- intermetallic FeZn in P4/mmm, (110) surface plane, 5.4 Å thin film: HSE06 (remark: doubtful: it includes the strain energy of another functional's geometry) γ_surf 1.57 J m⁻²
- intermetallic WNi3 in P6_3/mmc, (0001) surface plane, 6.3 Å thin film: SevenNet-0 (machine-learned potential) γ_surf 2.45 J m⁻²
- intermetallic Ru3IrCo3 in P3m1: PBEsol K0 296 GPa
- TiAlV2C4 in C2/m, (010) surface, 5.9 Å film: LDA density of states N(E) averaged over approximately EF ± 0.2 eV 0.413 states/eV per atom
- intermetallic LaPdIn in P-62m, (10-10) surface plane, 19.7 Å thin film: r2SCAN+SOC vacuum work function 2.76 eV
- hexagonal ZrO in P-62m, point defect B_O, 1 of 18 replaced: PBEsol density of states N(E) averaged over approximately EF ± 0.4 eV 0.202 states/eV per atom
- intermetallic Pd4Cu5 in Immm, neutral point defect V_Cu (next to 8 Cu and 4 Pd), 27-site supercell, μ_Cu at the Cu-rich limit: SevenNet-0 (machine-learned potential) defect formation energy 0.85 eV
- MgYPd4Sn2 in R-3m, (11-20) surface, 9.2 Å film: HSE06 vacuum work function 3.85 eV
- Bi3SbS8 in Cm: r2SCAN+D3(BJ) electron effective mass m* 0.48 m_0
- CuIn2S2Se2 in C2, point defect Br_Se, 1 of 10 replaced: r²SCAN density of states N(E) averaged over approximately EF ± 0.4 eV 0.610 states/eV per atom
- intermetallic Ti3Ag2 in I4/mmm: r2SCAN+SOC density of states N(E) averaged over approximately EF ± 0.4 eV 1.036 states/eV per atom
- intermetallic Hf2RuAu6 in C2/m, (100) surface plane, 12.0 Å thin film: r2SCAN+SOC vacuum work function 4.45 eV
- intermetallic HfPdAgAl in F-43m, (110) surface plane, 9.1 Å thin film: r²SCAN vacuum work function 4.13 eV
- Ca2Pd6Sb in C2/m, (100) surface, 19.0 Å film: HSE06 vacuum work function 3.82 eV
- Sr3Zn11 in C2/m, neutral O interstitial, 28-atom cell: HSE06 density of states N(E) averaged over approximately EF ± 0.4 eV 0.293 states/eV per atom
- Ba4CaAl5Sn in P-6m2: HISS (remark: doubtful) density of states N(E) averaged over approximately EF ± 0.4 eV 0.230 states/eV per atom
- Ca2Pd4Ga3Si (calcium palladium gallium silicide) in P-4m2: LDA heat of formation -0.76 eV/atom
- Sc2Zr2BiAs (scandium zirconium bismuth arsenide) in I4mm, neutral point defect V_Bi, 30-atom supercell: mBEEF density of states N(E) averaged over approximately EF ± 0.4 eV 0.936 states/eV per atom
- intermetallic Ta5W4Al in P4/mmm, (110) surface plane, 9.2 Å thin film: r²SCAN mean nearest-neighbour distance 2.702 Å, height difference between the highest and lowest nuclei in the film 7.900 Å, minimum interatomic distance 2.632 Å
- HgInCl (mercury indium chloride) in I4/mmm: OFR2 density of states N(E) averaged over approximately EF ± 0.4 eV 0.086 states/eV per atom
- intermetallic Ca5Ag in P4/mmm, (110) surface plane, 10.6 Å thin film: r2SCAN+SOC (remark: doubtful) density of states N(E) averaged over approximately EF ± 0.2 eV 1.094 states/eV per atom
- Na2WO4 in Fd-3m, neutral Na vacancy, 28-atom cell: PBEsol mean outward displacement of first-shell atoms from the defect site 0.102 Å, largest displacement magnitude among host-lattice atoms 0.131 Å
- Sb2Te5, neutral point defect Sb_Te (4-fold site) in a sheet, 35-atom supercell: HISS ionisation energy 5.53 eV
- Sb2SeTe2 in P2_1/m, 2D form, thickness 1 layer: HSE06+D3 mean nearest-neighbour distance 2.817 Å, thickness excluding van der Waals radii 7.597 Å, a-axis length 4.160 Å, lattice parameter b 7.237 Å